Simulation summary

Crystal & System & Theory & Remark & Energy barrier of the proposed pathway from the adsorbed reactant [eV] \\
\hline
O2* → 2 O* on C2H5-precovered Ru(0001) (2.9 C2H5/nm²) & 1.02 nm² cell & optB88-vdW//rev-vdW-DF2 & the same calculation in rev-vdW-DF2 missed its lab check on clean surfaces' barriers; an adsorbed state may be short-lived; it may split as it lands; the layer rearranges into a higher form than its reference, and a lower one may exist; the search may have missed a lower arrangement of the layer; no saddle, as the path falls straight to the products & 0.05 \\